Calculated properties

| crystal | symmetry | method | remark | alloy formation energy referenced to the P63/mmc phases of magnesium and calcium [meV per atom] |
|---|---|---|---|---|
| CaMg | Cmmm, #65 | HSE06 | doubtful: it includes the strain energy of another functional's geometry | -75.58 |